Simulation summary

Calculations on Ta2Pd (100) in No. 129 (8.2 Å thick) with r2SCAN+D3(BJ)-ATM yield a density of states within about 0.2 eV of the Fermi level of 0.876 states/eV per atom.
With vdW-DF-cx, we obtain for substitutional Lu on the Ti site (LuTi) in L12 TiRh3 (with 12.5% lutetium) a density of states within about 0.4 eV of the Fermi level of 0.926 states/eV per atom.
Calculations on MgPtCuIn (110) in No. 216 (6.7 Å thick) with hybrid DFT (HSE06) (remark: doubtful: it includes the strain energy of another functional's geometry) yield a surface energy of 1.05 J/m².
With DFT (r2SCAN), we obtain for substitutional N on the Se site (NSe) (next to 2 Pd and 1 Sn) in PdSnSe4 in No. 12 (on 1 of 24 sublattice sites) (remark: doubtful: it includes the strain energy of another functional's geometry) a substitution energy of 3.33 eV.
With DFT-LDA, we obtain for a neutral S vacancy (site 3 of 4) in Ti2Sn2S5Se3 in Cm (24-atom cell, from the pure elements) (remark: doubtful: it includes the strain energy of another functional's geometry) a formation energy of 0.95 eV.
With DFT (r2SCAN), we obtain for SrLa2SnO6 in No. 14 a computed band gap of 2.44 eV.
Calculations on neutral antisite vanadium on the Hf sublattice (site 1 of 3) in VHf3TaS10 in No. 156 (supercell size: 45 atoms) with DFT (r2SCAN) yield a density of states within about 0.4 eV of the Fermi level of 0.337 states/eV per atom, a spin polarisation near the Fermi level of 60.11 %, a net spin moment of the cell of 5.145 μB and a largest spin moment on one atom of 1.276 μB.
With DFT (PBEsol), we obtain for Mn2Fe2PdNi5 in Pmmm a magnetic moment of 1.41 μB per atom.
With DFT (r2SCAN), we obtain for CrRu3Pt2 in No. 6 a computed band gap of 0.00 eV.
Calculations on C14 Laves phase UNi2 with DFT (r2SCAN) yield a density of states within about 0.4 eV of the Fermi level of 1.386 states/eV per atom, a spin polarisation near the Fermi level of 29.37 % and a largest spin moment on one atom of 1.394 μB.
Calculations on a neutral S vacancy (site 1 of 2) in Zn6S5Se in P31m (36-atom cell) with MVS yield a computed widest gap near the Fermi level of 2.822 eV and a computed gap between filled and empty levels of 2.822 eV.
Calculations on Sc3Pt2Al in No. 71 with GAM yield a computed band gap of 0.00 eV.
Calculations on CaZn2GaSi in No. 119 with PET-OMat-S (machine-learned potential) yield an elastic constant C44 of 7.84 GPa, a Poisson's ratio (Hill average) of 0.374, a longitudinal speed of sound in a polycrystal of 4.010 km/s, a transverse speed of sound in a polycrystal of 1.798 km/s and an elastic Debye temperature of 226.3 K.
With PET-OMat-S (machine-learned potential), we obtain for a neutral Al vacancy (site 3 of 3) in Al3B5N5P3 in Cm (32-atom cell, from the pure elements) (remark: doubtful: it includes the strain energy of another functional's geometry) a formation energy of 4.71 eV.
With PET-OMAD-S (machine-learned potential), we obtain for ScIrBi in F-43m a formation energy of -0.59 eV per atom.
With DFT (PBEsol), we obtain for BaScAuTe3 (110) in No. 63 (12.5 Å thick) (remark: doubtful: the cells may differ in a second way, such as a distortion that only some of them made, so their differences needn't come from the stated change) a surface energy of 0.44 J/m².